DFT results

## As2Ge2Mg (I41/amd, #141)
r²SCAN results
magnetic moment: 0.00 μB per atom

## MnSb2Se5 (P21/m)
r2SCAN+rVV10 results
remark: the magnetic order is undecided
magnetic moment: 0.38 μB per atom

## Se2SrTe (Aea2, #41)
r2SCAN+rVV10 results
magnetic moment: 0.00 μB per atom

## Th4FeCoC4H2 (Pmmm, #47)
r²SCAN results
magnetic moment: 0.00 μB per atom

## FeN6P3 (Fdd2, #43)
r2SCAN+rVV10 results
magnetic moment: 0.00 μB per atom

## Y2Ni2O5 (C2/m)
r2SCAN+U results
magnetic moment: 0.00 μB per atom

## mercuric iodide (P-3m1, #164)
r2SCAN+rVV10 results
magnetic moment: 0.00 μB per atom

## BiIr2O7 (C2/c)
r2SCAN+rVV10 results
remark: the magnetic order is undecided
magnetic moment: 0.00 μB per atom

## MgMnPd2 (Pmma, #51)
r²SCAN results
magnetic moment: 0.00 μB per atom

## CuGePt2 (I4/mmm, #139)
r²SCAN results
magnetic moment: 0.00 μB per atom

## B2FeMnY (I-4m2, #119)
r²SCAN results
remark: the magnetic order is undecided
magnetic moment: 0.00 μB per atom

## Fe2NbSb (P3m1, #156)
r2SCAN+rVV10 results
remark: the magnetic order is undecided
magnetic moment: 0.65 μB per atom

## Ga2HfO5 (P2/m)
r²SCAN results
magnetic moment: 0.00 μB per atom

## Be2CaN2 (I4/mcm, #140)
r²SCAN results
magnetic moment: 0.00 μB per atom

## Si3Y2 (Pnma, #62)
r²SCAN results
magnetic moment: 0.00 μB per atom

## Sn2Se3 (R-3m)
r2SCAN+rVV10 results
magnetic moment: 0.00 μB per atom